Simulation summary

| Crystal | System | Theory | Remark | Solute segregation energy to the energetically preferred site from a substitutional site in bulk Al3Sc (negative if bound) [eV] |
|---|---|---|---|---|
| Zn substituting for Sc at the Σ5 (210)[001] symmetric tilt grain boundary in L12 Al3Sc | one solute atom per 1.12 nm² | DFT (r2SCAN) | not checked against measurements; the solute relaxes over 1 Å off that site | -0.98 |